First-principles data

Calculations on Ag3CuSe6Si2 (P1, #1) with PET-OMat-S (machine-learned potential) yield a ΔHf of -0.26 eV atom⁻¹.